Simulation summary

| crystal | space group | case | theory | energy of substitution [eV] |
|---|---|---|---|---|
| PdPtGe | P1 | Bi substituting for Ge (site 1 of 3), 1 in 9 | PET-OMAD-S (machine-learned potential) | 1.52 |